DFT results

At the r2SCAN level, Zn2In2Sn [P2/m] shows a free-carrier plasma frequency of 8.58 eV, a r.m.s. Fermi speed of 12.9 ×10⁵ m/s, a ρ_0λ product of 9.04 ×10⁻¹⁶ Ω m², a lowest plasma frequency ω_p of 8.16 eV, a maximum plasma frequency of 8.98 eV and a resistivity scaling figure of merit ρλ for the best axis of 8.45 ×10⁻¹⁶ Ω m².